First-principles data

When interstitial H near the interface of amorphous Al2O3 on amorphous InGaZn4O7 (2.2 Å into the amorphous InGaZn4O7 from interface 1, bonded to 1 O at charge +1, bonded to 2 Ga at charge -1) is calculated with hybrid DFT (HSE06) (remark: one site in one model; one charge is only metastable; this method missed its lab check), the (+1/0) charge transition level above the a-InGaZn4O7 VBM is 5.55 eV, the energy from the +1/0 transition level up to the amorphous InGaZn4O7 CBM is -3.08 eV, the (+1/0) charge transition level above the a-Al2O3 VBM is 5.34 eV, the energy from the +1/0 transition level up to the amorphous Al2O3 CBM is 0.10 eV, the (+1/-1) charge transition level above the a-InGaZn4O7 VBM is 3.57 eV and the energy from the +1/-1 transition level up to the amorphous InGaZn4O7 CBM is -1.10 eV. We ran TASK on V_O–S complex near the a-HfO2/a-InGaZn4O7 interface (0.2 Å into the amorphous HfO2 from interface 1) (remark: one site in one model; a metastable level in HSE06; includes a wider rearrangement of the stack; the same calculation in HSE06 missed its lab check) and found that its (+4/+3) charge transition level above the a-InGaZn4O7 VBM is 2.11 eV, its (+3/+2) charge transition level above the a-InGaZn4O7 VBM is 0.91 eV, its (+2/+1) charge transition level above the a-InGaZn4O7 VBM is 2.00 eV and its (+1/0) charge transition level above the a-InGaZn4O7 VBM is 0.52 eV.